Computed values

crystal; system; theory; remark; result
hydroxylated α-Al2O3(0001) surface with 5.1 terminal and 5.1 bridging OH groups per nm²; "N atom (in C2H8N, which has no bond to the surface; bonded to 2 H and 2 C; donating 2 H bonds to O) of reacted HNMe2 (turned into C2H8N (with H from the slab, with no bond to the surface)), coverage = 0.73/nm2"; HSE06 ΔSCF on r²SCAN+rVV10 geometries; other products may be lower; N 1s BE (vs. E_vac of the adsorbate-free surface, one-point calibration to experiment) 407.63 eV
(110)-oriented MgF2 surface; ligand transfer F* + HBr → Br* + HF, which hands Br to a top Mg atom (originally bonded to 5 F), 1.58 nm² surface cell; RPBE//r²SCAN+rVV10; "not checked against measurements; the ligand ends on another atom"; energy change of reaction, separated reactants to products after desorption 0.62 eV
amorphous In-Ga oxide (In:Ga = 1:1); "Ga atom (bonded to 4 O and 1 H; to 5 O without the defect; 1.92 Å from the defect) at an O vacancy holding two H (charge 0; as two H on metals; the missing O was bonded to 2 In and 2 Ga; nearest metals Ga at 2.2 Å, Ga at 2.2 Å, In at 2.3 Å, In at 2.8 Å and In at 3.4 Å)"; r²SCAN; "such values missed their lab check; a learned potential made the glass"; "C_Q(⁷¹Ga) 17.0 MHz; η (EFG) 0.76"
non-crystalline In–Ga–Zn oxide with [In]:[Ga]:[Zn] = 2:1:2; "In atom (bonded to 5 O; 2.58 Å from the defect) at an O vacancy (charge +2; the missing O was bonded to 1 In, 1 Ga and 2 Zn; nearest metals Ga at 2.1 Å, Zn at 2.4 Å, In at 2.6 Å, Zn at 2.8 Å and In at 3.1 Å)"; r²SCAN; "such values missed their lab check, which had only other elements; a learned potential made the glass; includes a lasting rearrangement of the glass"; "¹¹⁵In quadrupolar coupling constant C_Q 182 MHz; η (EFG) 0.28"